Formula & Symmetry & Theory & Offset of the lowest direct gap above the band gap computed with DD-r²SCANH [eV] \\
\hline
Ga$_2$SiTe & P$\bar{4}$m2, tetragonal & DD-r2SCANH with spin-orbit coupling & 0.87 \\
hexagonal InGaO$_3$ & P6$_3$/mmc, hexagonal & DD-r2SCANH with spin-orbit coupling & 0.22 \\
Ba$_3$SbBO$_3$ & P6$_3$/mmc, hexagonal & DD-r2SCANH with spin-orbit coupling & 0.02 \\
Hf3SnO8 & P1 & DD-r2SCANH with spin-orbit coupling & 0.03 \\
Ag$_2$Ga$_2$Te$_3$Se & C2, monoclinic & DD-r2SCANH with spin-orbit coupling & 0.00 \\
Ag2ZnSiO4 & Pc & DD-r2SCANH with spin-orbit coupling & 0.11 \\
α-beryllium sulfate & - & DD-r2SCANH & 0.22 \\
CaZr(AsO4)2 & I-4m2 & DD-r2SCANH with spin-orbit coupling & 0.00 \\
Sr$_2$Ca$_2$As$_2$O & I4/mmm, tetragonal & DD-r2SCANH with spin-orbit coupling & 0.01 \\
Ruddlesden–Popper Ba$_3$Zr$_2$O$_7$ & - & DD-r2SCANH with spin-orbit coupling & 0.14 \\
UTiNb$_2$O$_{10}$ & Fddd, orthorhombic & DD-r2SCANH with spin-orbit coupling & 0.00 \\
CuPdSbS3 & P212121 & DD-r2SCANH with spin-orbit coupling & 0.02 \\
cinnabar (mercury sulfide) & P3$_2$21, trigonal & DD-r2SCANH with spin-orbit coupling & 0.07 \\
Ca$_2$Ti$_3$O$_8$ & C2/m, monoclinic & DD-r2SCANH & 0.21 \\
La$_2$GaN$_3$ & C2/c, monoclinic & DD-r2SCANH with spin-orbit coupling & 0.12 \\
GaAl$_3$As$_4$ & P$\bar{4}$3m, cubic & DD-r2SCANH with spin-orbit coupling & 0.17 \\